First-principles data

Compound; Case; Theory; Remark; Result
Ru(EtCp)2 adsorbed on bare anatase TiO2(101); coverage 0.52 per nm², intact; r²SCAN+rVV10; the gap nearly closes, so it's sensitive to the cell and method; "deformation energy of the surface 0.03 eV; deformation energy of the adsorbate 0.06 eV"
pyridine adsorbed on α-cristobalite SiO2(101) with 4.9 NH2 per nm²; coverage 0.61 per nm², intact; r²SCAN+rVV10; the surface is metastable, as it has a lower form; "deformation energy of the surface 0.02 eV; deformation energy of the adsorbate 0.00 eV; interaction energy of the deformed adsorbate and surface -0.56 eV; nonlocal dispersion term of the adsorption energy -0.23 eV"